crystal  space group  case  functional  remark  specific surface energy [J m-2]
Na3Ti8B18 (0001)  P-6m2  -  r2SCAN+rVV10  -  0.34
TaW2Mo2  P4/nmm  (001) surface  r²SCAN  -  3.69
Tl3NbS4 (131)  Fdd2  -  r2SCAN+rVV10  perhaps lowered by a distortion  0.27
Co3B (101)  I4/mcm  -  r²SCAN  -  2.72
Ti7Ru3Pt6N3 (110)  Pm-3m  -  r²SCAN  -  2.59
Ta35WN18 (20-1)  Cm  -  r²SCAN  -  2.73
TlLu7Ge4O20 (110)  Pc  -  r²SCAN  -  1.10
Pb4Hf9N6 (0001)  R-3m  -  r²SCAN  -  0.09
Cu2SiO3 (10-10)  P6/mmm  -  r²SCAN  -  0.39
SrNi4O8  R-3m  (01-18) surface  r2SCAN+U  -  0.88
Sc2NiGa2 (001)  Amm2  no spin  r²SCAN  -  1.27
Mn3Fe (010)  Pmmm  -  r²SCAN  -  1.84
CaLaSb2 (10-14)  R-3m  -  r²SCAN  -  0.49
Sb(N3)3 (01-1)  P-1  -  r2SCAN+rVV10  -  0.22
Ag6Ga7O14 (11-23)  R-3  -  r²SCAN  -  1.06
SiAs2O5 (010)  P2_1  -  r²SCAN  perhaps lowered by a distortion  0.09